Calculated properties

| compound | space group | functional | density [g/cc] | energy relative to the most stable decomposition products [meV/atom] | E_coh per atom [eV per atom] |
|---|---|---|---|---|---|
| AgSbCl4 | P2/c, #13 | r2SCAN+rVV10 | 3.82 | 47 | 2.76 |